Computed values

With DFT-PBEsol, we obtain for neutral Hf on the Sc site in HfScN₂ (R3̄m, no. 166) (28-atom cell, chemical potentials of the pure elements) a formation energy E_f of 0.5 eV.